First-principles data

[GGA-PBEsol] TaTiMo4 in P-3m1: volume per atom = 15.6 Å3/atom
[rev-vdW-DF2] LaRu2AsP in I4mm: volume per atom = 18.4 Å3/atom
[HSE] hawleyite (CdS): calculated smallest valence-to-conduction band gap at the same k-point = 2.061 eV; vs measured: band gap 2.42 eV (sphalerite, 298 K)
[r²SCAN] Ti3Mg2 in R-3m: total magnetic moment per atom = 0.45 μB/atom